Calculated properties

- bare Si(100), with buckled dimers (p(2×2)) versus methylated amorphous SiO2 (a model of SiOCH), with 2.8 Si-CH3 and 1.4 OH per nm², initial uptake of GeCl4 with no inhibitor, precursor pressure of 10 Pa: transition-state theory on r2SCAN+rVV10 (no better than guessing on published processes) (remark: this method missed its lab check on sticking probabilities; first steps on ideal surfaces, not a film's selectivity; one patch of a glass that a learned potential made; the slab may have a lower form; this approach missed its lab check on selectivity; uptake on bare Si may be too low) log10 of the uptake rate on bare Si over that on SiOCH (400 °C) 7.5, log10 of the uptake rate on bare Si over that on SiOCH (500 °C) 6.7, log10 of the uptake rate on bare Si over that on SiOCH (600 °C) 6.0